Calculated properties

orthorhombic La$_{2}$Ga$_{5}$Al (No. 38) by DFT-r2SCAN → unscreened plasma energy of the conduction electrons 3.75 eV, smallest principal value of unscreened ħω_p 2.80 eV, energy of the lowest plasmon mode 13.23 eV, Q$_{LSP}$ (−ε′/ε″) at 633 nm 0.40, solar-weighted absorptance of an optically thick sample 37 %, T$_{lum}$ (film thickness 10 nm) 19 %
tetragonal Ba$_{3}$Au$_{2}$In (No. 123) by DFT-r2SCAN → unscreened plasma energy of the conduction electrons 3.92 eV, smallest principal value of unscreened ħω_p 3.36 eV, energy of the lowest plasmon mode 8.66 eV, Q$_{LSP}$ (−ε′/ε″) at 633 nm 0.49, solar-weighted absorptance of an optically thick sample 41 %, T$_{lum}$ (film thickness 10 nm) 45 %
triclinic Zr$_{6}$PtO (No. 2) by DFT-r2SCAN → unscreened plasma energy of the conduction electrons 2.71 eV, smallest principal value of unscreened ħω_p 2.23 eV, energy of the lowest plasmon mode 15.41 eV, Q$_{LSP}$ (−ε′/ε″) at 633 nm 0.00, solar-weighted absorptance of an optically thick sample 41 %, T$_{lum}$ (film thickness 10 nm) 20 %
HfAlSi (Cmcm) by DFT-r2SCAN → unscreened plasma energy of the conduction electrons 5.00 eV, smallest principal value of unscreened ħω_p 4.25 eV, energy of the lowest plasmon mode 17.53 eV, solar-weighted absorptance of an optically thick sample 45 %, T$_{lum}$ (film thickness 10 nm) 20 %, spectral width of the hyperbolic regime 0.00 eV
Pd8Cu2Te (C2/m) by DFT-r2SCAN → unscreened plasma energy of the conduction electrons 3.69 eV, smallest principal value of unscreened ħω_p 3.28 eV, Q$_{LSP}$ (−ε′/ε″) at 633 nm 0.42, solar-weighted absorptance of an optically thick sample 34 %, T$_{lum}$ (film thickness 10 nm) 23 %, spectral width of the hyperbolic regime 0.00 eV
orthorhombic Zr$_{6}$RuN$_{4}$ (No. 63) by DFT-r2SCAN → unscreened plasma energy of the conduction electrons 3.51 eV, smallest principal value of unscreened ħω_p 2.40 eV, energy of the lowest plasmon mode 15.70 eV, Q$_{LSP}$ (−ε′/ε″) at 633 nm 0.37, solar-weighted absorptance of an optically thick sample 40 %, T$_{lum}$ (film thickness 10 nm) 30 %
tetragonal TiNbMo$_{2}$ (No. 123) by DFT-r2SCAN → unscreened plasma energy of the conduction electrons 7.84 eV, smallest principal value of unscreened ħω_p 7.74 eV, energy of the lowest plasmon mode 11.07 eV, Q$_{LSP}$ (−ε′/ε″) at 633 nm 0.14, solar-weighted absorptance of an optically thick sample 31 %, T$_{lum}$ (film thickness 10 nm) 21 %
cubic MgTiAuZn (No. 216) by DFT-r2SCAN → unscreened plasma energy of the conduction electrons 4.16 eV, energy of the lowest plasmon mode 12.88 eV, Q$_{LSP}$ (−ε′/ε″) at 633 nm 0.11, solar-weighted absorptance of an optically thick sample 46 %, T$_{lum}$ (film thickness 10 nm) 34 %, average imaginary part of the interband relative permittivity (800–2500 nm) 31
tetragonal Y$_{4}$ScIr$_{5}$ (No. 123) by DFT-r2SCAN → unscreened plasma energy of the conduction electrons 5.31 eV, smallest principal value of unscreened ħω_p 4.79 eV, energy of the lowest plasmon mode 11.63 eV, Q$_{LSP}$ (−ε′/ε″) at 633 nm 0.91, solar-weighted absorptance of an optically thick sample 36 %, T$_{lum}$ (film thickness 10 nm) 45 %
W3Ir5 (Cmmm) by DFT-r2SCAN → unscreened plasma energy of the conduction electrons 5.06 eV, smallest principal value of unscreened ħω_p 4.88 eV, energy of the lowest plasmon mode 14.28 eV, Q$_{LSP}$ (−ε′/ε″) at 633 nm 0.05, solar-weighted absorptance of an optically thick sample 34 %, T$_{lum}$ (film thickness 10 nm) 13 %
rhombohedral Sc$_{2}$Pt$_{6}$B (No. 166) by DFT-r2SCAN → unscreened plasma energy of the conduction electrons 3.37 eV, smallest principal value of unscreened ħω_p 2.66 eV, energy of the lowest plasmon mode 20.76 eV, solar-weighted absorptance of an optically thick sample 44 %, T$_{lum}$ (film thickness 10 nm) 16 %, spectral width of the hyperbolic regime 0.00 eV
cubic Pd$_{2}$AgSn (No. 225) by DFT-r2SCAN → unscreened plasma energy of the conduction electrons 7.66 eV, Q$_{LSP}$ (−ε′/ε″) at 633 nm 1.0, solar-weighted absorptance of an optically thick sample 28 %, T$_{lum}$ (film thickness 10 nm) 53 %, average imaginary part of the interband relative permittivity (800–2500 nm) 5.1
orthorhombic CoRhAs (No. 62) by DFT-r2SCAN → unscreened plasma energy of the conduction electrons 2.75 eV, smallest principal value of unscreened ħω_p 2.60 eV, solar-weighted absorptance of an optically thick sample 48 %, T$_{lum}$ (film thickness 10 nm) 24 %, average imaginary part of the interband relative permittivity (800–2500 nm) 29
monoclinic Sr$_{2}$In$_{3}$Al (No. 8) by DFT-r2SCAN → unscreened plasma energy of the conduction electrons 2.72 eV, smallest principal value of unscreened ħω_p 2.18 eV, energy of the lowest plasmon mode 11.14 eV, solar-weighted absorptance of an optically thick sample 42 %, T$_{lum}$ (film thickness 10 nm) 14 %, spectral width of the hyperbolic regime 0.00 eV
TiZn7 (R-3m) by DFT-r2SCAN → unscreened plasma energy of the conduction electrons 4.15 eV, smallest principal value of unscreened ħω_p 3.41 eV, energy of the lowest plasmon mode 13.57 eV, solar-weighted absorptance of an optically thick sample 39 %, T$_{lum}$ (film thickness 10 nm) 13 %, spectral width of the hyperbolic regime 0.00 eV
rhombohedral Ba$_{3}$Pd$_{7}$In$_{2}$ (No. 166) by DFT-r2SCAN → unscreened plasma energy of the conduction electrons 3.19 eV, smallest principal value of unscreened ħω_p 2.69 eV, energy of the lowest plasmon mode 20.07 eV, solar-weighted absorptance of an optically thick sample 46 %, T$_{lum}$ (film thickness 10 nm) 28 %, spectral width of the hyperbolic regime 0.00 eV
tetragonal La$_{2}$PtCu$_{4}$Ga$_{3}$ (No. 115) by DFT-r2SCAN → unscreened plasma energy of the conduction electrons 4.55 eV, smallest principal value of unscreened ħω_p 3.27 eV, energy of the lowest plasmon mode 13.00 eV, Q$_{LSP}$ (−ε′/ε″) at 633 nm 0.52, solar-weighted absorptance of an optically thick sample 35 %, T$_{lum}$ (film thickness 10 nm) 33 %
tetragonal CuAg$_{2}$ (No. 129) by DFT-r2SCAN → unscreened plasma energy of the conduction electrons 8.77 eV, smallest principal value of unscreened ħω_p 8.47 eV, Q$_{LSP}$ (−ε′/ε″) at 633 nm 4.9, solar-weighted absorptance of an optically thick sample 14 %, T$_{lum}$ (film thickness 10 nm) 53 %, spectral width of the hyperbolic regime 0.00 eV
orthorhombic PaCo$_{5}$P$_{2}$ (No. 71) by DFT-r2SCAN → unscreened plasma energy of the conduction electrons 2.29 eV, smallest principal value of unscreened ħω_p 2.06 eV, energy of the lowest plasmon mode 18.48 eV, solar-weighted absorptance of an optically thick sample 42 %, T$_{lum}$ (film thickness 10 nm) 15 %, spectral width of the hyperbolic regime 0.00 eV
YPtGeSi (Cmcm) by DFT-r2SCAN → unscreened plasma energy of the conduction electrons 4.65 eV, smallest principal value of unscreened ħω_p 3.55 eV, energy of the lowest plasmon mode 17.22 eV, solar-weighted absorptance of an optically thick sample 43 %, T$_{lum}$ (film thickness 10 nm) 29 %, spectral width of the hyperbolic regime 0.00 eV
tetragonal Ba$_{2}$Sc$_{2}$Sb$_{2}$P (No. 139) by r2SCAN+rVV10 → unscreened plasma energy of the conduction electrons 2.02 eV, smallest principal value of unscreened ħω_p 1.24 eV, energy of the lowest plasmon mode 10.61 eV, solar-weighted absorptance of an optically thick sample 64 %, T$_{lum}$ (film thickness 10 nm) 37 %, spectral width of the hyperbolic regime 0.00 eV
monoclinic MgRuGa$_{2}$ (No. 14) by DFT-r2SCAN → unscreened plasma energy of the conduction electrons 2.00 eV, smallest principal value of unscreened ħω_p 1.50 eV, energy of the lowest plasmon mode 16.22 eV, solar-weighted absorptance of an optically thick sample 51 %, T$_{lum}$ (film thickness 10 nm) 29 %, spectral width of the hyperbolic regime 0.00 eV
Sr2Pd3AuZn4 (P-4m2) by DFT-r2SCAN → unscreened plasma energy of the conduction electrons 4.40 eV, smallest principal value of unscreened ħω_p 2.84 eV, energy of the lowest plasmon mode 10.25 eV, Q$_{LSP}$ (−ε′/ε″) at 633 nm 1.0, solar-weighted absorptance of an optically thick sample 29 %, T$_{lum}$ (film thickness 10 nm) 37 %
orthorhombic Ca$_{2}$Pd$_{4}$Si$_{3}$ (No. 64) by DFT-r2SCAN → unscreened plasma energy of the conduction electrons 4.01 eV, smallest principal value of unscreened ħω_p 3.85 eV, energy of the lowest plasmon mode 14.17 eV, Q$_{LSP}$ (−ε′/ε″) at 633 nm 0.42, solar-weighted absorptance of an optically thick sample 39 %, T$_{lum}$ (film thickness 10 nm) 34 %